Calculated properties

Formula	Case	Functional	Remark	E<sub>B</sub>(O 1s) − E<sub>B</sub>(substrate O 1s) [eV]
(0001) face of hexagonal-phase La<sub>2</sub>O<sub>3</sub> after hydroxylation, with OH at an areal density of 10.0 nm⁻²	O atom (in C2H3O2; bonded to C, and to La of the surface; accepting an H bond from O) of the adsorbed product of the step OH* + AcOH → OAc* + H2O, adsorbed at a surface density of 0.83 × 10¹⁴ per cm²	PBEsol ΔSCF on r²SCAN+rVV10 geometries	its lab check passed, but had no case like this; one of several forms of this termination; the surface is metastable, as it has a lower form; the substrate's O line converged slowly; the product may have lower forms; a little less sure, as it converged slowly	3.41